Ni3Au2Zn4 [No. 12]
functional: r2SCAN
ε″ (interband, 0.5 eV): 62
ε″ (interband, 0.75 eV): 34
ε″ (interband, 1 eV): 35
ε″ (interband, 1.25 eV): 23
ε″ (interband, 1.5 eV): 19
ε″ (interband, 2 eV): 14

CaCo3B2 [P6/mmm]
functional: r2SCAN
ε″ (interband, 3 eV): 11
ε″ (interband, 5 eV): 6.9

Ba4Pt3Au [Pmm2]
functional: r2SCAN
ε″ (interband, 0.5 eV): 10
ε″ (interband, 0.75 eV): 5.0
ε″ (interband, 1 eV): 6.6
ε″ (interband, 1.25 eV): 9.1
ε″ (interband, 1.5 eV): 12
ε″ (interband, 2 eV): 14

CuZn2GeSe4 [No. 121]
functional: r2SCAN
ε″ (interband, 3 eV): 5.1
ε″ (interband, 5 eV): 7.3

Y3IrAg2 [No. 65]
functional: r2SCAN
ε″ (interband, 0.5 eV): 75
ε″ (interband, 0.75 eV): 30
ε″ (interband, 1 eV): 17
ε″ (interband, 1.25 eV): 13
ε″ (interband, 1.5 eV): 9.7
ε″ (interband, 2 eV): 9.5

Sc3Zn3O [No. 227]
functional: r2SCAN
ε″ (interband, 3 eV): 8.8
ε″ (interband, 5 eV): 9.7

SrCaAuZn [No. 38]
functional: r2SCAN
ε″ (interband, 0.5 eV): 76
ε″ (interband, 0.75 eV): 46
ε″ (interband, 1 eV): 27
ε″ (interband, 1.25 eV): 19
ε″ (interband, 1.5 eV): 16
ε″ (interband, 2 eV): 6.7

CaLaSeS [No. 160]
functional: r2SCAN+rVV10
ε″ (interband, 0.5 eV): 5.3
ε″ (interband, 0.75 eV): 2.3
ε″ (interband, 1 eV): 7.6
ε″ (interband, 1.25 eV): 2.3
ε″ (interband, 1.5 eV): 1.3
ε″ (interband, 2 eV): 2.3

Co2Si-type Ni2Ge
functional: r2SCAN
ε″ (interband, 0.5 eV): 43
ε″ (interband, 0.75 eV): 46
ε″ (interband, 1 eV): 36
ε″ (interband, 1.25 eV): 28
ε″ (interband, 1.5 eV): 24
ε″ (interband, 2 eV): 16

ThPt2 [I4/mmm]
functional: r2SCAN
ε″ (interband, 0.5 eV): 5.3
ε″ (interband, 0.75 eV): 2.4
ε″ (interband, 1 eV): 1.3
ε″ (interband, 1.25 eV): 6.8
ε″ (interband, 1.5 eV): 18
ε″ (interband, 2 eV): 24

RhIrPt2 [P4/nmm]
functional: r2SCAN
ε″ (interband, 3 eV): 14
ε″ (interband, 5 eV): 4.1

NbTeSe2 [No. 10]
functional: r2SCAN+rVV10
ε″ (interband, 0.5 eV): 44
ε″ (interband, 0.75 eV): 37
ε″ (interband, 1 eV): 20
ε″ (interband, 1.25 eV): 16
ε″ (interband, 1.5 eV): 12
ε″ (interband, 2 eV): 7.2